HSE06 with charge correction, and PBE+U band edges corrected to HSE06 predicts that Hg–S in GaN has a luminescence energy E_lum of 2.42 eV. HSE06 with charge correction, and PBE+U band edges corrected to HSE06 gives the Mg dopant in Al₃₀In₆N₃₆ a luminescence energy E_lum of 2.85 eV. HSE06 with charge correction, and PBE+U band edges corrected to HSE06 gives Hg in Al12Ga18In6N36 a luminescence energy E_lum of 1.93 eV.